Calculated properties

Calculations on a NH$_2$-treated Ga dangling bond (N3 back-bonded) near the SiO$_2$/GaN interface on the polar faces (Ga-face GaN(0001)/SiO$_2$, interface no. 1, 0.6 Å on the GaN side) with hybrid DFT (HSE06) (remark: one site in one model; the passivant also bonds to other atoms; its depth differs with its charge) yield a M$_{tot}$ (spin) for charge state 0 of 0.00 Bohr magnetons.